Formula, Space group, Method, Volume [Å³/atom]
monoclinic Ni₂VPO₇, No. 8, HISS, 10.9